First-principles data

compound	symmetry	functional	energy of mixing from CsRbMg2P2 and CsRbCd2P2 in the P4mm structure [meV/atom]
CsRbMgCdP2	Pmm2, no. 25	r²SCAN+D4+SOC	-6.068